Simulation summary

Q: What does LAK with a full core hole on r2SCAN geometries give for an O atom (of a hydroxyl; neighbours Ga at 1.87 Å (which has 5 O), In at 2.19 Å (6 O); H at 1.040 Å; 1.04 Å from the defect) at interstitial H (charge +1; as a hydroxyl; nearest metals Ga at 2.3 Å, Ga at 2.5 Å, In at 2.5 Å, Ga at 2.6 Å and Ga at 3.0 Å) in a-InGaO (In:Ga = 1:5) (broadened by 1 eV, energy scale aligned to the experimental peak of ZnO) (remark: not checked against measurements; a learned potential made the glass)?
A: The X-ray absorption cross-section σ at O K-edge peak 1 of 4 is 0.95 Mb, the O K-edge XAS peak cross-section (peak 2 of 4) is 1.05 Mb, the σ_abs at the 3rd of 4 O K-edge peaks is 1.23 Mb and the O K-edge NEXAFS peak height (absolute cross section, 4th of 4 peaks) is 0.51 Mb.

Q: What does r2SCAN with half a core hole give for an O atom (neighbours Zn at 1.96 Å (which has 4 O), In at 2.11 Å (5 O), In at 2.19 Å (6 O), In at 2.22 Å (6 O)) in amorphous In-Zn oxide (In:Zn = 5:1) (defect-free, quenched sample 3, 1 eV broadening, energy scale calibrated to ZnO's measured peak) (remark: not checked against measurements; a learned potential made the glass)?
A: The X-ray absorption cross-section σ at O K-edge peak 1 of 3 is 1.19 Mb, the O K-edge XAS peak cross-section (peak 2 of 3) is 0.94 Mb and the σ_abs at the 3rd of 3 O K-edge peaks is 0.96 Mb.

Q: What does r2SCAN with half a core hole give for an O atom (neighbours Ga at 1.84 Å (which has 4 O), Ga at 1.88 Å (4 O), Zn at 2.06 Å (4 O), Zn at 2.44 Å (4 O)) in a-InGaZnO (In:Ga:Zn = 1:1:2) (melt-quench model no. 5, without defects, 1 eV smearing, energy calibration from the experimental ZnO peak position) (remark: not checked against measurements; a learned potential made the glass)?
A: The X-ray absorption cross-section σ at O K-edge peak 1 of 3 is 1.42 Mb, the O K-edge XAS peak cross-section (peak 2 of 3) is 1.39 Mb and the σ_abs at the 3rd of 3 O K-edge peaks is 0.42 Mb.

Task: estimate the r2SCAN with half a core hole result for an O atom (neighbours Ga at 1.86 Å (which has 4 O), Zn at 1.93 Å (4 O), In at 2.13 Å (3 O); 2.64 Å from the defect) at an O vacancy (charge 0; the missing O was bonded to 1 In and 2 Zn; nearest metals Zn at 1.6 Å, Zn at 1.7 Å, In at 1.8 Å, Zn at 2.8 Å and In at 3.0 Å) in amorphous In-Ga-Zn oxide (In:Ga:Zn = 1:1:4) (1 eV broadening, energy scale calibrated to ZnO's measured peak) (remark: not checked against measurements; a learned potential made the glass).
Answer: X-ray absorption cross-section σ at O K-edge peak 1 of 2 1.28 Mb and O K-edge XAS peak cross-section (peak 2 of 2) 0.49 Mb

Task: estimate the LAK with a full core hole on r2SCAN geometries result for an O atom (neighbours In at 2.14 Å (which has 5 O), In at 2.15 Å (5 O), In at 2.26 Å (6 O), In at 2.40 Å (5 O); 2.37 Å from the defect) at an O vacancy (charge +2; the missing O was bonded to 4 In; nearest metals In at 2.1 Å, In at 2.2 Å, In at 2.5 Å, In at 2.6 Å and Zn at 3.4 Å) in amorphous In-Ga-Zn oxide (In:Ga:Zn = 10:1:1) (1 eV broadening, energy scale calibrated to ZnO's measured peak) (remark: not checked against measurements; a learned potential made the glass).
Answer: X-ray absorption cross-section σ at O K-edge peak 1 of 3 0.95 Mb, O K-edge XAS peak cross-section (peak 2 of 3) 0.71 Mb and σ_abs at the 3rd of 3 O K-edge peaks 0.37 Mb

Q: What does LAK with a full core hole on r2SCAN geometries give for an O atom (neighbours Ga at 1.77 Å (which has 4 O), Ga at 1.78 Å (4 O); 1.89 Å from the defect) at an O vacancy (charge +2; the missing O was bonded to 3 Ga; nearest metals Ga at 2.4 Å, Ga at 2.7 Å, Ga at 2.8 Å, Ga at 3.0 Å and Ga at 3.0 Å) in Ga2O3 in the amorphous phase (broadened by 1 eV, energy scale aligned to the experimental peak of ZnO) (remark: not checked against measurements; a learned potential made the glass)?
A: The X-ray absorption cross-section σ at O K-edge peak 1 of 4 is 1.01 Mb, the O K-edge XAS peak cross-section (peak 2 of 4) is 0.70 Mb, the σ_abs at the 3rd of 4 O K-edge peaks is 0.57 Mb and the O K-edge NEXAFS peak height (absolute cross section, 4th of 4 peaks) is 0.42 Mb.

Task: estimate the r2SCAN with half a core hole result for an O atom (neighbours Zn at 1.83 Å (which has 3 O), Ga at 1.84 Å (4 O), In at 2.15 Å (6 O); 3.07 Å from the defect) at an O vacancy (charge +2; the missing O was bonded to 1 Ga and 3 Zn; nearest metals Ga at 2.3 Å, Zn at 2.6 Å, Zn at 3.1 Å, Zn at 3.5 Å and Ga at 3.6 Å) in InGaZnO4 (amorphous, low density, 5.53 g/cm³) (broadened by 1 eV, energy scale aligned to the experimental peak of ZnO) (remark: not checked against measurements; a learned potential made the glass).
Answer: X-ray absorption cross-section σ at O K-edge peak 1 of 2 1.02 Mb and O K-edge XAS peak cross-section (peak 2 of 2) 1.11 Mb

Task: estimate the r2SCAN with a full core hole result for an O atom (neighbours Zn at 1.98 Å (which has 4 O), In at 2.11 Å (6 O), In at 2.18 Å (6 O), In at 2.19 Å (5 O); 2.28 Å from the defect) at an O vacancy (charge +2; the missing O was bonded to 3 In and 1 Zn; nearest metals In at 2.2 Å, In at 2.4 Å, In at 2.4 Å, Zn at 2.9 Å and Ga at 3.5 Å) in a-InGaZnO (In:Ga:Zn = 2:1:1) (broadened by 1 eV, energy scale aligned to the experimental peak of ZnO) (remark: not checked against measurements; a learned potential made the glass; includes a lasting rearrangement of the glass).
Answer: X-ray absorption cross-section σ at O K-edge peak 1 of 2 1.24 Mb and O K-edge XAS peak cross-section (peak 2 of 2) 1.02 Mb

Task: estimate the LAK with a full core hole on r2SCAN geometries result for an O atom (of a hydroxyl; neighbours Zn at 1.98 Å (which has 4 O), Zn at 2.02 Å (4 O), Zn at 2.03 Å (4 O); H at 1.008 Å; 1.01 Å from the defect) at interstitial H (charge +1; as a hydroxyl; nearest metals Zn at 2.4 Å, Zn at 2.5 Å, Zn at 2.5 Å, Zn at 2.6 Å and Zn at 2.6 Å) in a-GaZnO (Ga:Zn = 1:5) (broadened by 1 eV, energy scale aligned to the experimental peak of ZnO) (remark: not checked against measurements; a learned potential made the glass).
Answer: X-ray absorption cross-section σ at O K-edge peak 1 of 2 0.91 Mb and O K-edge XAS peak cross-section (peak 2 of 2) 1.65 Mb

Task: estimate the r2SCAN with a full core hole result for an O atom (neighbours Zn at 1.90 Å (which has 3 O), In at 2.05 Å (5 O), Zn at 2.09 Å (4 O)) in a-InGaZnO (In:Ga:Zn = 2:2:1) (melt-quench model no. 7, without defects, 1 eV smearing, energy calibration from the experimental ZnO peak position) (remark: not checked against measurements; a learned potential made the glass).
Answer: X-ray absorption cross-section σ at O K-edge peak 1 of 4 0.92 Mb, O K-edge XAS peak cross-section (peak 2 of 4) 0.66 Mb, σ_abs at the 3rd of 4 O K-edge peaks 0.65 Mb and O K-edge NEXAFS peak height (absolute cross section, 4th of 4 peaks) 0.44 Mb

Task: estimate the r2SCAN with a full core hole result for an O atom (neighbours In at 2.09 Å (which has 5 O), In at 2.13 Å (6 O), Ga at 2.19 Å (5 O), In at 2.23 Å (6 O)) in amorphous In-Ga oxide (In:Ga = 1:1) (defect-free, quenched sample 2, rearranged to a lower form, 1 eV broadening, energy scale calibrated to ZnO's measured peak) (remark: not checked against measurements; a learned potential made the glass).
Answer: X-ray absorption cross-section σ at O K-edge peak 1 of 2 1.11 Mb and O K-edge XAS peak cross-section (peak 2 of 2) 0.93 Mb

Q: What does LAK with a full core hole on r2SCAN geometries give for an O atom (neighbours In at 2.05 Å (which has 6 O), In at 2.05 Å (6 O), In at 2.11 Å (6 O)) in a-InGaZnO (In:Ga:Zn = 3:1:1) (melt-quench model no. 7, without defects, 1 eV smearing, energy calibration from the experimental ZnO peak position) (remark: not checked against measurements; a learned potential made the glass)?
A: The X-ray absorption cross-section σ at O K-edge peak 1 of 2 is 0.98 Mb and the O K-edge XAS peak cross-section (peak 2 of 2) is 0.75 Mb.

Q: What does r2SCAN with half a core hole give for the mean spectrum of 8 random O atoms in a-InGaO (In:Ga = 3:1) (melt-quench model no. 5, without defects, 1 eV smearing, energy calibration from the experimental ZnO peak position) (remark: not checked against measurements; a learned potential made the glass)?
A: The X-ray absorption cross-section σ at O K-edge peak 1 of 2 is 1.04 Mb and the O K-edge XAS peak cross-section (peak 2 of 2) is 0.85 Mb.

Task: estimate the r2SCAN with a full core hole result for an O atom (of a hydroxyl; neighbours In at 2.13 Å (which has 6 O), In at 2.17 Å (6 O); H at 0.980 Å; 0.98 Å from the defect) at interstitial H (charge +1; as a hydroxyl; nearest metals Ga at 2.4 Å, In at 2.5 Å, Ga at 2.6 Å, In at 2.7 Å and Ga at 2.8 Å) in a-InGaO (In:Ga = 1:2) (broadened by 1 eV, energy scale aligned to the experimental peak of ZnO) (remark: not checked against measurements; a learned potential made the glass).
Answer: X-ray absorption cross-section σ at O K-edge peak 1 of 2 1.14 Mb and O K-edge XAS peak cross-section (peak 2 of 2) 1.25 Mb

Q: What does LAK with a full core hole on r2SCAN geometries give for an O atom (neighbours Zn at 1.98 Å (which has 4 O), Zn at 2.05 Å (4 O), Zn at 2.05 Å (4 O), In at 2.22 Å (5 O); 2.46 Å from the defect) at an O vacancy (charge +2; the missing O was bonded to 1 In and 3 Zn; nearest metals Zn at 2.2 Å, In at 2.3 Å, Zn at 2.3 Å, Zn at 2.5 Å and Zn at 3.3 Å) in a-InZnO (In:Zn = 1:5) (broadened by 1 eV, energy scale aligned to the experimental peak of ZnO) (remark: not checked against measurements; a learned potential made the glass)?
A: The absorption cross-section at the only O K-edge peak is 1.21 Mb.

Q: What does r2SCAN with a full core hole give for an O atom (neighbours Ga at 1.91 Å (which has 4 O), Ga at 1.98 Å (5 O), In at 2.28 Å (6 O), In at 2.32 Å (6 O)) in amorphous In-Ga oxide (In:Ga = 2:1) (defect-free, quenched sample 7, 1 eV broadening, energy scale calibrated to ZnO's measured peak) (remark: not checked against measurements; a learned potential made the glass)?
A: The X-ray absorption cross-section σ at O K-edge peak 1 of 2 is 1.39 Mb and the O K-edge XAS peak cross-section (peak 2 of 2) is 0.79 Mb.